Compound  Symmetry  Case  Theory  Surface energy [J/m2]
Na2O6TeTi(11-20)  R-3, no. 148  8.1-Å-thick slab  r²SCAN+D3(BJ)-ATM  1.4
calcium manganese iridium germanide CaMnIrGe2  I-4m2, no. 119  (100) facet, 8.0-Å-thick slab  r²SCAN+rVV10  1.6